Computed values

Q: What does r2SCAN+SOC give for CdSn₄Te₅ (No. 139)?
A: The density of states within about 0.4 eV of the Fermi level is 0.124 states/eV per atom.